Calculations on Sc2Zr2BiSb [I4mm] with DFT-PBEsol yield an electronic DOS in a window of about ±0.2 eV centered on the Fermi energy of 0.965 states/eV per atom.

With r²SCAN+rVV10, we obtain for Al5P3BiSb [R3m] (under +5.4% shear between [1-100] and [0001]) an electronic DOS in a window of about ±0.2 eV centered on the Fermi energy of 0.056 states/eV per atom.